Crystal, Space group, System, Method, Remark, Result
a single Na adatom on Rh(111), -, -, transition-state theory on RPBE with PBEsol's prefactor, "the same calculation in r2SCAN+rVV10 missed its lab check on barriers; only a scale, as the barrier is under 3 kT", k_hop per path along the easiest direction (T = 25 °C) 6.4e+11 s⁻¹; k_hop per path along the easiest direction (T = 100 °C) 7.1e+11 s⁻¹; k_hop per path along the easiest direction (T = 250 °C) 8.1e+11 s⁻¹; k_hop per path along the easiest direction (T = 400 °C) 8.7e+11 s⁻¹
bixbyite In2O3, Ia-3, "C on O's site next to Ti on In's site, charge +2, spin 1/2, on the In site with 6 O at a mean 2.19 Å, about C1 symmetry, nucleus: In with 5 O at 2.12 to 2.16 Å, 3.46 Å from the atom with the most spin", DD-PBE0 on HSE06 geometries, -, C_Q(¹¹⁵In) 241 MHz; Voronoi spin population of the atom 0.005 electrons
hafnium silicate, "I4₁/amd, no. 141", "La-for-Hf substitution, charge +1, spin 1, about C1 symmetry, nucleus: O with 1 Si at 1.66 Å and 2 Hf at 2.19 to 2.29 Å, 2.25 Å from the atom with the most spin", DFT-HSE06, "the defect's images may have set the spin's place; the sign means little, as η is near 1", ¹⁷O quadrupolar coupling constant C_Q 4.19 MHz; asymmetry parameter η 0.91
α-cristobalite SiO2(101) with 4.9 single silanols per nm², -, "reaction O-Si(SiCl3)(OH)2* + H2O → O-Si(OH)3* + SiHCl3 (co-reactant's ligand exchange; following O-H* + Si2Cl6 → O-Si(SiCl3)Cl2* + HCl and then O-Si(SiCl3)Cl2* + H2O → O-Si(SiCl3)Cl(OH)* + HCl and then O-Si(SiCl3)Cl(OH)* + H2O → O-Si(SiCl3)(OH)2* + HCl; the grafted Si is bonded to one O of the surface; SiCl3 = trichlorosilyl), 1.63 nm² cell", transition-state theory on HSE06-D3(BJ)//r2SCAN+rVV10, r2SCAN+rVV10 missed its lab check on barriers; a higher saddle may lie on the way, "log10 surface reaction rate constant (s⁻¹, from the adsorbed state, 300 °C) 1.5; log10 surface reaction rate constant (s⁻¹, from the adsorbed state, 400 °C) 2.9"
CHCHC adsorbed on Al-terminated D023-ZrAl3(110), -, -, rev-vdW-DF2, this method missed its lab check, formation energy referenced to gas-phase CH₄ and H₂ 3.57 eV
ZrO₂ (polar orthorhombic Pca2₁) doped with Mg on 6.25% of the cation sublattice and charge-balanced by vacancies on 3.12% of O sites, -, "(111) film, in-plane biaxial strain 0%, a single quasi-random Zr₃₀Mg₂O₆₂ configuration", r2SCAN+rVV10, -, mean bond length around Mg 2.087 Å
molybdenum, "Im3̄m, no. 229", "Ti-F pair (Ti on Mo's site and F off-centre on a vacant Mo site), 108-atom host supercell", RPBE on rescaled r2SCAN geometries, the same calculation in r2SCAN missed its lab check on indium's pairs in Cu and Ag; may include binding to the vacancy beside F, binding energy E_b in the most energetically favorable arrangement identified (positive values indicate attraction) 0.369 eV
surface dissociation step CH₃N(CH₂)CH₂CH₂N(CH₃)CH₃* + * → CH₃N(CH₃)CH₂CH₂N(CH₂)CH₂* + H* on Co/Si-terminated CoSi₂(110), -, -, optB88-vdW//rev-vdW-DF2, not checked against measurements, "reaction energy E_rxn, non-interacting separate adsorbates 0.28 eV"
titanium, "P6₃/mmc, no. 194", "free-standing 3.01 nm thick (0001) film, 13-atomic-layer-thick film", DFT-r2SCAN, "not checked against measurements; magnetic here, unlike the bulk, perhaps spuriously", energy per atom relative to the bulk crystal at 0 K 0.142 eV atom⁻¹; effective surface energy γ_eff at 0 K (excess energy per nominal area) 1.98 J/m²
[Zr(C₉H₆NO)(OH)₃(H₂O)] dissolved in water, -, "distorted octahedral, singlet, ligand bound by 1 phenolic O and 1 ring N; ligand, in any protonation state: 8-hydroxyquinolinate", B3LYP-D4/C-PCM with no outer waters, -, length of the O–H bond to the most positive H atom 0.971 Å; zero-point vibrational energy (ZPVE) 498.9 kJ mol⁻¹; coordination number of Zr 6
Pt substituting for Hf in amorphous Hf₄₁Si₁₁N₄₈, -, averaged over sites, RPBE on r2SCAN geometries, not checked against measurements; a learned potential made the glass; some hops don't start from their lowest state; some hops end in hardly any well; sites were chosen for an easy hop of the host's atom, energy barrier for hopping into an adjacent Hf vacancy 1.34 eV
"fluorinated w-ZnO(101̄0), 11.9 F nm⁻²", -, "C atom (in C2H6Al; bonded to 3 H and Al) of reacted AlMe2Cl (split into C2H6Al (on F, O and Zn) and Cl (on Zn)), at a coverage of 0.75/nm²", HSE06 ΔSCF on r2SCAN+rVV10 geometries, "its lab check passed, but had no case like this; the surface is metastable, as it has a lower form; other products may be lower", "C 1s core ionization energy (relative to the vacuum level of the surface with no adsorbate, calibrated using one experimental peak) 289.05 eV"
monoclinic zirconia, -, "Ir-for-Zr substitution, charge +1, spin 1, about C1 symmetry, nucleus: O with 1 Ir at 1.98 Å and 2 Zr at 2.20 to 2.22 Å, 1.98 Å from the atom with the most spin", DD-PBE0 on HSE06 geometries, the ground state is unsure, ¹⁷O Fermi contact term -4.63 MHz; electron–nuclear dipolar coupling constant T for ¹⁷O (A∥ = A_iso + 2T) -9.53 MHz; ¹⁷O quadrupolar coupling constant C_Q -6.57 MHz; Voronoi spin population of the atom 0.108 electrons
amorphous phase of In-Ga-Zn-O with 3:2:1 cation stoichiometry, -, "O atom (bonded to 2 In and 1 Ga; 3.13 Å from the defect) at an O vacancy (charge 0; the missing O was bonded to 2 In and 2 Ga; nearest metals Ga at 1.7 Å, Ga at 1.8 Å, In at 2.0 Å, In at 2.4 Å and In at 3.5 Å)", LAK on r2SCAN geometries, such values missed their lab check; a learned potential made the glass; includes a lasting rearrangement of the glass, ¹⁷O quadrupole coupling C_Q (eQV_zz/h) 5.34 MHz
amorphous In-Zn-O with In:Zn = 1:2, -, "O atom (neighbours Zn at 1.93 Å (which has 4 O), Zn at 2.01 Å (5 O), Zn at 2.10 Å (4 O), In at 2.14 Å (5 O); 2.03 Å from the defect) at an O vacancy (charge +2; the missing O was bonded to 2 In and 2 Zn; nearest metals In at 2.4 Å, In at 2.4 Å, Zn at 2.5 Å, Zn at 2.5 Å and Zn at 2.8 Å)", HSE06 ΔSCF on r2SCAN geometries, "not checked against measurements; a learned potential made the glass; includes a lasting rearrangement of the glass; without the cell's charged background, about 0.2 eV higher per unit of positive charge", ΔBE(O 1s) relative to the O mean in the defect-free film 0.59 eV
amorphous Ga-Zn oxide (Ga:Zn = 2:1), -, "O atom (bonded to 1 Ga and 3 Zn; 2.68 Å from the defect) at an O vacancy holding one H (charge -1; as H on metal; the missing O was bonded to 2 Ga and 2 Zn; nearest metals Ga at 1.8 Å, Zn at 2.1 Å, Zn at 2.1 Å, Ga at 2.4 Å and Ga at 3.3 Å)", DFT-r2SCAN, such values missed their lab check; a learned potential made the glass; metals trap two of the electrons; includes a lasting rearrangement of the glass, ¹⁷O quadrupole coupling C_Q (eQV_zz/h) 3.90 MHz; electric field gradient asymmetry parameter 0.57
"hydroxylated anatase TiO2(001), with 4.7 terminal OH per nm²", -, "adsorbed product of the step OH* + HCOOH → O2CH* + H2O, coverage 0.78 per nm²", r2SCAN on r2SCAN+rVV10 geometries, the real surface's full reconstruction is left out; the product may have lower forms, ΔVL on adsorption with respect to the adsorbate-free substrate -0.49 eV
amorphous phase of In-Ga-Zn-O with 1:1:2 cation stoichiometry, -, "Ga atom (with a share of the trapped electrons; neighbours O at 1.84, 1.90 and 2.03 Å; nearest metal Zn at 2.56 Å; 1.59 Å from the defect) at an O vacancy (charge 0; the missing O was bonded to 2 In, 1 Ga and 1 Zn; nearest metals Ga at 1.6 Å, In at 1.9 Å, Zn at 2.3 Å, In at 2.7 Å and Ga at 3.0 Å)", DFT-r2SCAN, a learned potential made the glass; includes a lasting rearrangement of the glass, change in s-orbital occupation in the atomic sphere relative to the same atom in the defect-free structure 0.09
reactant complex of the gas-phase ligand exchange Ru(EtCp)(dmpd) + AlCl3 → Ru(EtCp)Cl + Al(dmpd)Cl2, -, "singlet; dmpd: 2,4-dimethylpentadienyl", ωB97X-D3(BJ), -, "ΔS(298 K, 1 bar) relative to separated reactants -191.4 J/(mol K); Ru–Al distance for the extra bond between the two reactants 2.60 Å; Mayer bond order for the additional inter-reactant Ru-Al bond 0.35; sum of Hirshfeld charges on the atoms of the first reactant 0.51 e"
tantalum nitride, "P6̄2m, no. 189", "cleavage on the (10-11) plane, ε-type structure, 0.53 Å gap at the cleavage plane, N-terminated top and bottom", PBEsol on rescaled r2SCAN geometries, not checked against measurements; may be of another magnetic state, "relaxed W_sep (1×1 cell, total for the two surfaces) 5.35 J/m²; rigid decohesion energy (sum over both surfaces, no relaxation) 5.99 J/m²; maximum traction under rigid separation (estimated at the r2SCAN peak-traction opening) 50.2 GPa"
wet-etch scission of the Si-N bond in the silicon-rich nitride cluster Si(SiH₃)₃-NHSiH₃ by HF, -, "3 added explicit waters, c(etchant) = 1 mol/L, along the associative path", ωB97M-V/C-PCM//B3LYP-D4, this method missed its lab check; ωB97M-V's Si-N barriers are far below those from measured etch rates, "activation free energy at 25 °C (largest rise from the reactants or any earlier minimum) 61.5 kJ mol⁻¹; log10 k (Eyring, per bond, k in s⁻¹, 25 °C, 1 M etchant) 2.0"
Al2SbAs, P-4m2, "Sn on As's site, an ordered alloy", DD-RSH-CAM, this method missed its lab check, minimum stable charge state -1 e
ordered Hf₀.₅Zr₀.₅O₂, "Pc, no. 7", "pair made of a Ga-for-Hf substitution and a W-for-Hf substitution, polar orthorhombic phase, Hf and Zr in alternate (001) planes, charge 0, spin 1/2, about C1 symmetry, nucleus: Zr with 7 O at 2.02 to 2.32 Å, 3.46 Å from the atom with the most spin", PBEsol on HSE06 geometries, -, Voronoi spin population of the atom 0.007 electrons
"β-Si₃N₄(101̄0), initially bare, with 2 N replaced by 3 O at 3.0 per nm²", -, "recoil ejection of SiO3 from the surface, outward-normal kick to the whole SiO₃ group incl. shared ligands, 1 Si-N and 3 O-Si bonds to the surface, Si 1.04 Å below the highest atom, 1.32 nm² cell, 0 K", r2SCAN molecular dynamics, "not checked against measurements; a weaker kick sends it skimming sideways, and might free it in the end; the threshold for a recoil of one of its atoms alone could be quite different", threshold recoil energy 25.9 eV; recoil threshold in units of the frozen-atom removal energy 1.43
α-Al2O3, R-3c, "Ca on Al's site next to Hf on Al's site, charge +1, spin 1/2, about C1 symmetry, nucleus: Hf with 6 O at 2.00 to 2.07 Å, part of the defect, 5.35 Å from the atom with the most spin", PBEsol on HSE06 geometries, -, Voronoi spin population of the atom 0.000 electrons
tungsten carbide, "P6̄m2, no. 187", "WC-type phase, compressed in the [21̄1̄0] direction under uniaxial stress conditions", DFT-r2SCAN, the structure may change to another form before the highest stress; past the first instability in r2SCAN, elastic strain energy per atom under a compressive strain of 22% 1740.0 meV per atom; elastic strain energy per atom under a compressive strain of 23% 1903.9 meV per atom; elastic strain energy per atom under a compressive strain of 24% 2073.8 meV per atom; elastic strain energy per atom under a compressive strain of 26% 2445.4 meV per atom; elastic strain energy per atom under a compressive strain of 28% 2871.1 meV per atom; elastic strain energy per atom under a compressive strain of 30% 3374.3 meV per atom
the reaction HCOOH* → CHOH* + O* on Ru(0001) precovered with 1.9 (Cp) per nm², -, 1.59 nm² cell, optB88-vdW//rev-vdW-DF2, the same calculation in rev-vdW-DF2 missed its lab check on clean surfaces' barriers; the clean surface's cell may differ in width, "transition-state energy relative to that on the clean surface, both referenced to the gas phase 0.18 eV"
rutile germanium dioxide, -, "pair made of an As-for-Ge substitution and a Si-for-Ge substitution, charge 0, spin 1/2, about C2v symmetry, nucleus: O with 3 Ge at 1.88 to 1.90 Å, 4.34 Å from the atom with the most spin, mean of 2 alike", PBEsol on HSE06 geometries, this charge is never the stable one, ¹⁷O Fermi contact term -24.2 MHz; electron–nuclear dipolar coupling constant T for ¹⁷O (A∥ = A_iso + 2T) -1.26 MHz; ¹⁷O quadrupolar coupling constant C_Q 7.82 MHz; Voronoi spin population of the atom 0.010 electrons
reaction Si2Cl6* → 2 SiCl3* on Si-terminated tetragonal MoSi2(112) precovered with 1.8 C6H6 per nm², -, periodic surface cell of 1.65 square nanometres, harmonic transition-state theory on rev-vdW-DF2, "this method missed its lab check on clean surfaces' barriers; only an estimate, as no saddle converged; may be too fast, as any rise to the separated fragments isn't counted; further bonds break past the saddle", "log10(k_1/s⁻¹), forward step, T = 200 °C 1.1; log10(k_1/s⁻¹), forward step, T = 300 °C 3.0; log10(k_1/s⁻¹), forward step, T = 400 °C 4.4; log10 of the reactive sticking probability at 300 °C, assuming no blocking by the layer -7.9"
S-doped Σ3 (112)[11̄0] symmetric tilt grain boundary in bcc W, -, 1 solute atom per 0.74 nm², RPBE, only its sign in r2SCAN was checked against measurements, "free-surface minus interface segregation energy per solute atom (Rice-Wang, negative = embrittling), with the most stable site on either fracture surface -4.66 eV"
"aqueous Ge(SiH₃)₃-SiH₃ + HF + H₃O⁺ reaction (Ge–Si cleavage, SiGe cluster model)", -, "adduct-free direct pathway, 1 M etchant as a preformed complex, 3 added explicit waters", B3LYP-D4/C-PCM, this method missed its lab check; a lower path may exist; ωB97M-V's barriers for Ge and SiGe are far above those from measured etch rates, ΔG at 25 °C from the lower to the upper of the two points defining the ωB97M-V barrier 204.6 kJ mol⁻¹
"single Ir adatom at an In-substituted A-type step of Ir(111), with every second edge atom replaced by In", -, -, transition-state theory on PBEsol with r2SCAN+rVV10's prefactor, "the same calculation in r2SCAN+rVV10 missed its lab check on barriers; the adatom is metastable, as it's lower once it enters or rearranges the surface; the added element's arrangement is assumed; the prefactor is assumed, and may be tenfold off", Γ_ex per path for step descent at 25 °C 7.9e+08 s⁻¹; Γ_ex per path for step descent at 100 °C 4e+09 s⁻¹; Γ_ex per path for step descent at 250 °C 2.5e+10 s⁻¹; Γ_ex per path for step descent at 400 °C 7e+10 s⁻¹